Calculated properties

amorphous In-Ga-Zn-O (In:Ga:Zn = 1:3:2), O atom (bonded to 2 Ga and 2 Zn; to 2 Ga and 1 Zn without the defect; 3.08 Å from the defect) at an O vacancy (charge +2; the missing O was bonded to 1 In and 2 Ga; nearest metals Ga at 2.2 Å, In at 2.6 Å, Ga at 3.0 Å, Zn at 3.4 Å and In at 3.5 Å); LAK on r²SCAN geometries (remark: such values missed their lab check; a learned potential made the glass; includes a lasting rearrangement of the glass); quadrupole coupling C_Q of ¹⁷O 4.28 MHz
bare Mo(110), reacted F2 (split into 2 × F (on Mo)), coverage 0.89 per nm²; r²SCAN on r²SCAN+rVV10 geometries (remark: other products may be lower); work function with the adsorbate 4.65 eV
dimerized Ge(100) slab (2×1 reconstruction, one terminal H per dimer atom), band of the twist of CH2 bonded to C and N (3 modes per cell) at the reacting site after the step Ge-H* + Hf(NEtMe)4 → Ge-Hf(NEtMe)3* + HNEtMe, 1.3 nm² per periodic cell; rev-vdW-DF2 (remark: the product may have lower forms); harmonic wavenumber (intensity-weighted mean) 1272 cm-1
the gas-phase dissociative electron attachment e⁻ + SnCl2Br2 → SnCl2Br⁻ + Br; CCSD(T)//ωB97X-D3(BJ) (remark: not checked against measurements); thermochemical threshold energy at 0 K -1.08 eV